Simulation summary

We ran harmonic transition-state theory on r2SCAN+rVV10//rev-vdW-DF2 on the reaction Ru(tmm)(CO)* → Ru(CO)* + tmm* on Ru(0001) (tmm: trimethylenemethane) (remark: the same calculation in rev-vdW-DF2 missed its lab check on barriers; close to its periodic image, so may depend on the cell's size) and found that its log10 of the forward rate constant in s⁻¹ at 200 °C is 3.3, its log10 of the forward rate constant in s⁻¹ at 300 °C is 4.9, its log10 of the forward rate constant in s⁻¹ at 400 °C is 6.0 and its log10(k_rev/s⁻¹) at 300 °C, per site at unit coverages is 7.1.
We ran harmonic transition-state theory on optB88-vdW//rev-vdW-DF2 on the reaction CCHCHCHC* → CCHCHCC* + H* on Mo(110) (remark: the same calculation in rev-vdW-DF2 missed its lab check on barriers) and found that its log10 of the forward rate constant in s⁻¹ at 200 °C is 6.7, its log10 of the forward rate constant in s⁻¹ at 300 °C is 7.8, its log10 of the forward rate constant in s⁻¹ at 400 °C is 8.6 and its log10(k_rev/s⁻¹) at 300 °C, per site at unit coverages is 4.0.
When the CH₂CHCHCO* fragmentation step giving CH₂CHCH* + CO* on an Ir(211) slab is calculated with harmonic transition-state theory on rev-vdW-DF2 (remark: this method missed its lab check on barriers; the saddle is mainly another motion than the bond's breaking), the log10 of the forward rate constant in s⁻¹ at 200 °C is 9.5, the log10 of the forward rate constant in s⁻¹ at 300 °C is 10.0, the log10 of the forward rate constant in s⁻¹ at 400 °C is 10.3, the log10(k_rev/s⁻¹) at 300 °C, per site at unit coverages is -0.2 and the log₁₀ of the surface reaction probability per collision from the gas phase at 300 °C is 0.0.
When the formation of 2 H* from surface-bound H₂ on the (111) facet of Rh with CO already adsorbed at an areal density of 9.9 nm⁻² (1.01 nm² cell) is calculated with harmonic transition-state theory on optB88-vdW//rev-vdW-DF2 (remark: the same calculation in rev-vdW-DF2 missed its lab check on clean surfaces' barriers), the log10 of the forward rate constant in s⁻¹ at 200 °C is 12.3, the log10 of the forward rate constant in s⁻¹ at 300 °C is 12.4, the log10 of the forward rate constant in s⁻¹ at 400 °C is 12.5, the log10(k_rev/s⁻¹) at 300 °C, per site at unit coverages is 8.2 and the common logarithm of the reaction probability per surface collision from the gas phase at 300 °C, layer blocking not included is -2.0.